DFT results

Electrons in hexagonal BaO (space group P6_3/mmc, hexagonal) was studied in HSE06 with spin–orbit coupling, where its Seebeck coefficient at 300 K (doping 1e+18 per cm³) equals -383 μV/K, its Seebeck coefficient at 300 K (doping 1e+19 per cm³) equals -195 μV/K, its Seebeck coefficient at 300 K (doping 1e+20 per cm³) equals -72 μV/K and its Seebeck coefficient at 300 K (doping 1e+21 per cm³) equals -33 μV/K.